Computed values

AgInBi (Immm, no. 71), (001) surface plane, thickness t = 17.6 Å by r2SCAN → electron work function 4.30 eV
dimagnesium silicide (Fm-3m, no. 225), Zr incorporated on the Mg sublattice, 3.85% Zr doping by BEEF-vdW → computed ε(lowest unoccupied) − ε(highest occupied) 0.000 eV
LaIrRhAs2 (Cmme, no. 67), Si incorporated on the As sublattice (4-fold site), on 1 of 12 sublattice sites by r2SCAN → a-axis length 6.126 Å, b 6.148 Å, unit cell dimension c 9.896 Å, average of the 4 shortest interatomic distances from the doping site 2.415 Å, change in cell volume per atom -0.587 %
Co2PtPd (P4/mmm, no. 123) by SevenNet-l3i5 (machine-learned potential) → compression modulus 189 GPa